DFT results

* Ca6Pt2Au (Immm): r2SCAN meta-GGA imaginary dielectric function ε2 (interband only) at 3 eV 2.8, imaginary dielectric function ε2 (interband only) at 5 eV 4.1
* CaMg2Au2 (I4/mmm): r2SCAN meta-GGA imaginary dielectric function ε2 (interband only) at 3 eV 3.9, imaginary dielectric function ε2 (interband only) at 5 eV 4.5